DFT results

formula & space group & system & method & remark & result \\
\hline
otherwise H-saturated Si(111) surface & - & band of the Si-Si stretch of SiH2 bonded to Cl and Si (mixed with the motion of the slab's own bonds; one mode per cell) at the reacting site after the step SiH2Cl2(g) → SiH2Cl* + Cl* (at two neighbouring top atoms (bare Si and bare Si)), 1.2 nm² per periodic cell & GGA-PBEsol & the product may have lower forms; less sure, as it couples to atoms that were held & vibrational frequency in the harmonic approximation 434 cm⁻¹ \\
(0001) surface of β-Si3N4 bearing 6.0 NH2 and 6.0 NH per square nanometer & - & band of the C-H stretch of CH3 bonded to N (one mode per cell) at the reacting site after the step N-Hf(NH2)(NEtMe)2* + NH3 → N-Hf(NH2)2(NEtMe)* + HNEtMe (earlier: Hf(NEtMe)4 binds at N-H and loses NEtMe as HNEtMe, then NH3 replaces the grafted group's NEtMe with NH2, releasing HNEtMe), 1.5 nm² per periodic cell & r2SCAN+rVV10 & such values missed their lab check in r2SCAN+rVV10; the product may have lower forms & vibrational frequency in the harmonic approximation 2957 cm⁻¹; Morse-estimated fundamental ν01 2828 cm⁻¹; harmonic band position after H → D exchange 2185 cm⁻¹ \\
ruthenium(0001) carrying a quarter monolayer of oxygen in hcp hollows, (2×2) & - & band of the torsion of CH3 bonded to C (mixed with the motion of the slab's own bonds; one mode per cell) at the reacting site after the step ZnEt2 → ZnEt* + Et*, 1.0 nm² per periodic cell & rev-vdW-DF2 & such values missed their lab check in r2SCAN+rVV10; the product may have lower forms & vibrational frequency in the harmonic approximation 292 cm⁻¹ \\
wurtzite gallium nitride & #186 & lithium-on-gallium substitution complexed with a manganese-on-gallium substitution, charge 0, Cs symmetry, local vibrational mode: the 3rd highest of 7, mostly of atoms other than the defect's Li, in a phonon gap & RPBE at r2SCAN's lattice & its lab check passed, but had no case like this & vibrational frequency in the harmonic approximation 496 cm⁻¹ \\
adsorbate-free Mo(110) & - & band of the symmetric Mo-F stretch of F bonded to three Mo (one mode per cell) at the reacting site before the step F* + SiF3* → SiF4 (earlier: SiF4 dissociates at its bond to F), 1.1 nm² per periodic cell & rev-vdW-DF2 & such values missed their lab check in r2SCAN+rVV10 & vibrational frequency in the harmonic approximation 398 cm⁻¹ \\
alpha-cristobalite SiO2 (101) surface carrying 4.9 × 10¹⁴ single silanols/cm² & - & band of the O-H stretch of OH bonded to Hf (the 3rd highest in wavenumber of 3 such; one mode per cell) at the reacting site before the step Hf-O-H* + Ti(OMe)4 → Hf-O-Ti(OMe)3* + MeOH (earlier: HfCl4 binds at O-H and loses Cl as HCl, then H2O replaces the grafted group's Cl with OH, releasing HCl (three times)), 1.6 nm² per periodic cell & r2SCAN+rVV10 & such values missed their lab check in r2SCAN+rVV10 & vibrational frequency in the harmonic approximation 3807 cm⁻¹; Morse-estimated fundamental ν01 3623 cm⁻¹; harmonic band position after H → D exchange 2771 cm⁻¹ \\
zircon-type ZrSiO4 & - & fluorine-on-oxygen substitution complexed with a hydrogen interstitial defect, charge 0, C1 symmetry, local vibrational mode: the 2nd highest of 4, a bend or wag of H across its bond to Si & PBEsol at r2SCAN's lattice & - & vibrational frequency in the harmonic approximation 1293 cm⁻¹ \\
wurtzite zinc oxide & #186 & silver-on-zinc substitution complexed with a lithium interstitial defect, charge 0, Cs symmetry, local vibrational mode: the 2nd highest of 6 & RPBE at r2SCAN's lattice & its lab check passed, but had no case like this; may lie within the host's longitudinal optical band & vibrational frequency in the harmonic approximation 613 cm⁻¹ \\
ordered Hf0.5Zr0.5O2 & #7 & lanthanum-on-zirconium substitution complexed with a nitrogen-on-oxygen substitution, polar orthorhombic phase, Hf and Zr in alternate (001) planes, charge 0, at a 3-fold site of O, C1 symmetry, local vibrational mode: the only one, mainly a stretch of O-N & PBEsol at r2SCAN's lattice & its lab check passed, but had no case like this; may lie within the host's longitudinal optical band & vibrational frequency in the harmonic approximation 805 cm⁻¹ \\
hydroxylated monoclinic HfO2(-111), with 2.3 terminal OH and 2.3 bridging OH per nm² & - & band of the bend of OH bonded to Hf and In (the lower in wavenumber of 2 such; one mode per cell) at the reacting site after the step O-H* + InMe3 → O-InMe2* + CH4, 1.3 nm² cell & rev-vdW-DF2 & such values missed their lab check in r2SCAN+rVV10; the product may have lower forms & vibrational frequency in the harmonic approximation 564 cm⁻¹ \\
bare Rh(111) & - & band of the bend of CH bonded to two C and Ru (mixed with the C-C stretch of CH bonded to two C and Ru; the 4th highest in wavenumber of 6 such; 2 modes per cell) at the reacting site after the step RuCp2 → Ru(C5H5)* + C5H5*, 1.0 nm² cell & r2SCAN+rVV10 & such values missed their lab check in r2SCAN+rVV10; the product may have lower forms & intensity-weighted mean harmonic frequency 1012 cm⁻¹; harmonic band position after H → D exchange 775 cm⁻¹ \\
diamond-cubic germanium & - & substitutional oxygen, at the measured lattice, charge -1, C2v symmetry, local vibrational mode: the highest of 2, an asymmetric Ge-O-Ge stretch & HSE & - & harmonic vibrational frequency (64-site supercell, single k-point) 680 cm⁻¹ \\
adsorbate-free Al(111) & - & band of the antisymmetric Si-C stretch of CH3 bonded to Si (one mode per cell) at the reacting site after the step SiMe3* → SiMe2* + Me* (earlier: SiMe3(NMe2) dissociates at its bond to NMe2), 1.1 nm² per periodic cell & r2SCAN+rVV10 & such values missed their lab check in r2SCAN+rVV10; the product may have lower forms & vibrational frequency in the harmonic approximation 638 cm⁻¹; harmonic band position after H → D exchange 605 cm⁻¹ \\
hydroxylated α-Al2O3(0001) with a bridging OH density of 15.3 nm⁻² & - & band of the antisymmetric C-H stretch of CH3 bonded to N (the lower in wavenumber of 2 such; 2 modes per cell) at the reacting site before the step O-H* + O-SiMe2(NMe2)* → (O)2SiMe2* + HNMe2 (earlier: SiMe2(NMe2)2 binds at O-H and loses NMe2 as HNMe2), 1.4 nm² per periodic cell & GGA-PBEsol & such values missed their lab check in r2SCAN+rVV10 & intensity-weighted mean harmonic frequency 2934 cm⁻¹ \\
a-InGaZnO4 surface at a coverage of 6.9 OH/nm² & - & band of the bend of OH bonded to Ga (the lower in wavenumber of 2 such; one mode per cell) at the reacting site before the step O-H* + O-AlMe2* → (O)2AlMe* + CH4 (earlier: AlMe3 monomer binds at O-H and loses Me as CH4), 1.2 nm² per periodic cell & rev-vdW-DF2 & such values missed their lab check in r2SCAN+rVV10; one small patch, and a learned potential made the glass & vibrational frequency in the harmonic approximation 845 cm⁻¹ \\
Ir(111) covered by a quarter monolayer of fcc-hollow O in a (2×2) structure & - & band of the bend of CH bonded to two C and Ir (mixed with the C-C stretch of CH bonded to two C and Ir; the 4th highest in wavenumber of 6 such; one mode per cell) at the reacting site after the step RuCp2 → Ru(C5H5)* + C5H5*, 1.0 nm² per periodic cell & GGA-PBEsol & such values missed their lab check in r2SCAN+rVV10; the product may have lower forms & vibrational frequency in the harmonic approximation 1044 cm⁻¹ \\